{"compound": "PbSnS2", "space_group": "Amm2", "system": "(010) surface, 10.2 Å film", "method": "r²SCAN", "electron affinity [eV]": 3.80}
{"compound": "orthorhombic Ge1 Sn1", "space_group": "Pmna, orthorhombic", "system": "(100) face, 6.4 Å slab, dangling bonds saturated with H", "method": "LDA", "electron affinity [eV]": 3.98}
{"compound": "Zn2SSe", "space_group": "Cm", "system": "(010) surface, 3.9 Å film", "method": "PBE0@PBE", "electron affinity [eV]": 2.53}
{"compound": "orthorhombic Hf3 O8 Zr1", "space_group": "Cmmm, orthorhombic", "system": "(100) face, 10.3 Å thick film", "method": "r2SCAN+D3(BJ)-ATM", "electron affinity [eV]": 4.15}
{"compound": "rhombohedral Al1 Ga1 Sb2", "space_group": "R3m, rhombohedral", "system": "(11-20) face, 13.2 Å thick film", "method": "PBEsol+D3", "electron affinity [eV]": 3.89}
{"compound": "rhombohedral Al1 In1 S3", "space_group": "R-3, rhombohedral", "system": "(10-10) face, 7.3 Å thick film", "method": "SCAN", "electron affinity [eV]": 4.87}
{"compound": "stishovite (silica)", "space_group": "P4_2/mnm, tetragonal", "system": "(110) face, 14.8 Å thick film", "measured": "SiO2 (amorphous): electron affinity = 0.9 eV (300 K, approximate)", "method": "SCAN", "electron affinity [eV]": 3.63}
{"compound": "wurtzite ZnSe", "space_group": "P63mc", "system": "(10-10) surface, 14.0 Å film", "measured": "ZnSe (cubic, F-43m): electron affinity = 4.09 eV", "method": "GGA-PBEsol", "electron affinity [eV]": 4.25}
{"compound": "rhombohedral antimony(III) telluride", "space_group": "R-3m, rhombohedral", "system": "nanosheet, 1-layer", "method": "r2SCAN+rVV10", "electron affinity [eV]": 4.09}
{"compound": "wurtzite ZnS", "space_group": "P63mc", "system": "(10-10) surface, 13.1 Å film", "measured": "ZnS (zincblende, F-43m): electron affinity = 3.9 eV", "method": "r²SCAN", "electron affinity [eV]": 3.38}
{"compound": "trigonal Ga1 In1 O6 Sc2", "space_group": "P-3m1, trigonal", "system": "(10-10) face, 5.8 Å thick film", "method": "GGA-PBE", "electron affinity [eV]": 4.36}
{"compound": "wurtzite silicon carbide", "system": "(10-10) face, 5.4 Å slab, dangling bonds saturated with H", "method": "r²SCAN", "electron affinity [eV]": 1.40}
{"compound": "wurtzite InP", "space_group": "P63mc", "system": "(10-10) surface, 10.9 Å film", "measured": "InP (F-43m): electron affinity = 4.38 eV (p-type)", "method": "HSE06@PBE", "electron affinity [eV]": 4.02}
{"compound": "chalcopyrite silver indium telluride", "system": "(110) face, 4.5 Å thick film", "method": "r²SCAN", "electron affinity [eV]": 3.68}
{"compound": "trigonal Mo1 S1 Te1", "space_group": "P-3m1, trigonal", "system": "nanosheet, thickness of 4 layers", "method": "PBE+D3(BJ)", "electron affinity [eV]": 5.01}
{"compound": "hexagonal lanthanum oxysulfide", "space_group": "P-3m1, trigonal", "system": "(11-20) face, 8.0 Å thick film", "method": "HSE06@PBE", "electron affinity [eV]": 1.13}